{"compound": "antipolar orthorhombic (Pbca) Hf0.5Zr0.5O2 with Zn on 3.12% of the cation sites and compensating vacancies on 1.56% of the O sites", "system": "clamped to the polar phase's (111) plane at 0% biaxial strain, in its own lowest orientation, one quasi-random Zr16Hf15ZnO63 cell", "method": "r²SCAN+rVV10", "effective coordination number of Zn": 5.9, "mean bond length of Zn [Å]": 2.147, "effective coordination number of Hf": 6.7, "mean bond length of Hf [Å]": 2.130, "effective coordination number of Zr": 6.8, "mean bond length of Zr [Å]": 2.151}
{"compound": "SiIOC(CH3)(CHC(CH3)(O))* → acac* + SiI* on Co/Si-terminated CoSi2(110)", "system": "acac: acetylacetonate", "method": "harmonic transition-state theory on rev-vdW-DF2", "remark": "this method missed its lab check on barriers; the saddle has no imaginary mode on a rigid slab; the surface itself rearranges; the barrier may be too low, as DFT didn't follow the whole path", "log10 of the forward rate constant in s⁻¹ (200 °C)": 8.5, "log10 of the forward rate constant in s⁻¹ (300 °C)": 9.2, "log10 of the forward rate constant in s⁻¹ (400 °C)": 9.7, "log10 of the backward rate constant in s⁻¹ (300 °C, per site at unit coverages)": 7.0}